First-principles data

* PtAgBi6 (R-3): MGGAC computed E_gap 0.00 eV
* GaIn2Sc6Al3N12 (P-1): r2SCAN meta-GGA (remark: doubtful) electron effective mass 0.50 m_e
* BiSc2NaO6 (R3), neutral bismuth vacancy, supercell size: 40 atoms: HSE06 hybrid DFT (remark: doubtful) computed largest eigenvalue gap in the neighborhood of the Fermi level 1.595 eV
* Heusler InCu2Sm, (110) surface plane, 7.1 Å thin film: DFT (PBEsol) (remark: not the ground state) computed E_gap 0.00 eV
* Zn5Ag4 (I4/mmm), gold atom occupying a zinc lattice site (next to 4 Ag and 8 Zn), 1 out of 15: HSE12s (remark: doubtful) DOS near EF (about ±0.4 eV) 0.226 states/eV per atom
* Ga4Ni3RhY2 (C222), cobalt atom occupying a nickel lattice site (4-fold site), 1 out of 9: r2SCAN meta-GGA a 5.805 Å, b-axis lattice constant 5.804 Å, c-axis length 9.695 Å, mean dopant–neighbour distance over the 4 closest atoms 2.400 Å, per-atom volume change ΔV/V0 -0.025 %
* SnSiGe2 (P3m1), gallium atom occupying a silicon lattice site (next to 1 Ge and 3 Si), 1 out of 8: DFT (PBEsol) a 4.071 Å, c-axis length 13.77 Å, mean dopant–neighbour distance over the 4 closest atoms 2.450 Å, per-atom volume change ΔV/V0 0.338 %
* D022 NbAl3 (I4/mmm): SG4 cell volume per atom 15.6 A^3/atom
* cubic BaSnO3 (Pm-3m), Mo substituting for Sn, 1 in 7: DFT (PBEsol) (remark: doubtful: the moment doesn't fit the electron count, so bands are partly filled on this k-mesh) total spin magnetic moment of the cell 1.482 Bohr magnetons, maximum spin magnetic moment on a single atom 0.844 Bohr magnetons
* GaTa4GeC2 (P-6m2), (11-20) surface plane, 4.7 Å thin film: r2SCAN+SOC (remark: doubtful) DOS near EF (about ±0.2 eV) 0.335 states/eV per atom
* SnPt4La2Si3 (P-4m2), neutral silicon vacancy (5-fold site), supercell size: 30 atoms: DFT (PBEsol) DOS near EF (about ±0.4 eV) 0.539 states/eV per atom
* AlGeTe3, Ga substituting for Ge in a sheet, 1 in 4: DFT (PBEsol) work function 5.09 eV
* zircon-type VScO4 (I41/amd), (110) surface plane, 7.2 Å thin film: r2SCAN meta-GGA CBM depth below vacuum 5.18 eV
* Ru4NbTi3 (P4/mmm): r2SCAN+rVV10 formation energy per atom -0.70 eV atom⁻¹
* Pd2Co (C2/m), (001) surface plane, 5.9 Å thin film: r2SCAN meta-GGA (remark: doubtful: this method may have relaxed the cell to another structure than the given one) work function 4.63 eV
* Ga2PtRh3 (P2/m): HSE06 hybrid DFT DOS near EF (about ±0.4 eV) 0.488 states/eV per atom
* InNiPdY (F-43m), (110) surface plane, 4.6 Å thin film: DFT (PBEsol) work function 3.24 eV
* Al4GaCu7 (P-1), neutral aluminum vacancy (next to 3 Al, 8 Cu and 1 Ga), 24-atom host supercell, chemical potentials taken from the elemental phases: HSE06 hybrid DFT (remark: doubtful: it includes the strain energy of another functional's geometry) formation energy E_f 0.92 eV
* Ni3CuIrTa (R3m): DFT (PBEsol) cell volume per atom 12.0 A^3/atom
* LaGa4Al (Cmcm), (110) surface, 4.3 Å film: HSE06 hybrid DFT computed E_gap 0.00 eV
* SnHfS4 (P3m1), niobium atom occupying a hafnium lattice site (site 1 of 2), 1 out of 6: rVV10 (remark: doubtful: the moment doesn't fit the electron count, so bands are partly filled on this k-mesh) total spin magnetic moment of the cell 0.612 Bohr magnetons, maximum spin magnetic moment on a single atom 0.355 Bohr magnetons
* ZnAg6Au5 (Immm), (001) surface plane, 18.1 Å thin film: r2SCAN meta-GGA surface energy σ 1.02 J/m^2
* NbTi2Zr2N5 (R-3m), tin atom occupying a niobium lattice site, 1 out of 4: r2SCAN meta-GGA substitutional energy 5.19 eV
* GaMn8Zr3 (P3m1), neutral manganese vacancy (next to 6 Mn), supercell size: 36 atoms: DFT (PBEsol) (remark: doubtful) total spin magnetic moment of the cell 5.453 Bohr magnetons
* Ni3Sn-type InTi3, (10-10) surface plane, 15.2 Å thin film: DFT-LDA (remark: doubtful: it includes the strain energy of another functional's geometry) surface energy σ 1.97 J/m^2
* SnC3Si12 (Fmm2): DFT (PBEsol) (remark: doubtful: the cell and its end members may not have kept one structure) ΔE_mix vs. P-4m2 CSi3 and P-4m2 SnSi3 87.25 meV/atom
* MnCoPt6 (P4/mmm), neutral Pt vacancy (next to 4 Mn and 8 Pt), 32-atom cell: r2SCAN+rVV10 (remark: not the ground state; doubtful) total spin magnetic moment of the cell 31.42 Bohr magnetons
* Ca3Pt2Ge3 (P21/m), neutral C interstitial, 32-atom cell, from the pure elements: mBEEF (remark: doubtful: it includes the strain energy of another functional's geometry) formation energy E_f 2.76 eV
* trirutile-type NiSb2O6, (100) surface plane, 9.3 Å thin film: r2SCAN meta-GGA total magnetic moment per atom 0.22 Bohr magnetons per atom
* GaRh3 (I4/mmm), (100) surface plane, 3.8 Å thin film: PET-MAD-S 1.6 (machine-learned potential) surface energy σ 2.19 J/m^2
* W2TaZrC4 (P21/m), (010) surface plane, 7.8 Å thin film: HSE12s computed E_gap 0.00 eV
* InMg7 (Fm-3m), neutral indium vacancy, supercell size: 64 atoms: DFT (PBEsol) (remark: doubtful) DOS near EF (about ±0.4 eV) 0.421 states/eV per atom